Within HSE06-D3(BJ)//r2SCAN+rVV10, the reaction Cl* + H* → HCl(g) (recombinative desorption) at two neighbouring top atoms (Ge-Cl and Sn-H) on hydrogen-passivated germanium (111) surface outside the reaction site (A = 1.25 nm² per surface cell) (remark: not checked against measurements; its electronic state is in doubt) is found to have a reaction energy to the adsorbed products, before desorption of 1.98 eV and a ΔE_des of the gaseous product of 0.03 eV.
The etch step (*Si)(*SiH)SiI2 → the surface without it + SiI2(g) (SiI2 leaving; once the site has reacted with 1 HI) on Si(110):H (1 H per top Si) (simulation cell of 1.25 nm²) was studied in HSE06-D3(BJ)//r2SCAN+rVV10 with a ωB97M-V cluster correction (remark: r2SCAN+rVV10 missed its lab check on desorption), where its reaction energy E_rxn with the separated products as the final state equals 1.10 eV and its E_des of the gaseous product equals 0.68 eV.
the reaction SiCl2OCH(CH3)2* → CH3CH(CH3)O* + SiCl2* on Si/Ti-terminated C54-TiSi2(131) (axes a < b < c) was studied in rev-vdW-DF2 (remark: not checked against measurements), where its reaction energy at infinite separation of the adsorbed species equals -0.62 eV.
The reaction Si-O + HBr → Si-Br + H-O of one molecule with one Si-O bond in a-MgSiO3 (at one 1.66 Å bond picked for a low transition state and for a low product, with the attacked Si bonded to 4 O, and the leaving O to 1 Si and 2 Mg at angles of 93° and 115° to the bond) was studied in r2SCAN+rVV10 (remark: this method missed its lab check on reaction energies; a learned potential made the glass; other bonds change too; the search is unsure in glasses with a metal; the molecule splits at another bond first; the attacked bond doesn't fully break; counted from a lower form of the glass), where its energy change on reaction, starting from the free gas and the gas-free glass (negative when favoured) equals 0.47 eV.